First-principles data

We ran r2SCAN on CdHg$_5$Se$_5$S (Pm) (remark: doubtful: it includes the strain energy of another functional's geometry) and found that its CdHg$_5$S$_6$–CdHg$_5$Se$_6$ mixing energy (Pm endmembers as reference) is 1.524 meV per atom. When CdHg5Se3S3 (Pm) is calculated with PBE, the CdHg$_5$S$_6$–CdHg$_5$Se$_6$ mixing energy (Pm endmembers as reference) is 5.311 meV per atom.